Calculated properties

We ran PBEsol on tetragonal BiBa2Rb2Sb (P-4m2, No. 115) (remark: doubtful) and found that its hole mass (harmonic mean over directions) is 1.445 m_e.
When monoclinic Mg4TeS3 (Cm, No. 8) is calculated with SCAN+rVV10 (remark: doubtful), the hole mass (harmonic mean over directions) is 0.617 m_e.